Simulation summary

formula & space group & system & method & calculated band gap E_g [eV] \\
\hline
monoclinic Sn4Ge7C5 & #6 & - & r2SCAN & 0.00 \\
trigonal Ti2VS2Se4 & #156 & - & LDA & 0.00 \\
Mn2FeCoC4 & I-4 & -2.4% uniaxial strain along [001] & HSE06 & 0.00 \\
monoclinic germanium tetrabromide & #15 & at a pressure of 8 GPa & PBEsol+D3 & 1.67 \\